Calculated properties

an NbOI2-type monolayer of TiOI2 (relaxed from a polar start) was studied in LDA (remark: the same calculation in r2SCAN+rVV10 missed its lab check; rough, as the gap is nearly or fully closed), where its metal off-centering along the M–O chain direction equals 0.064 Å.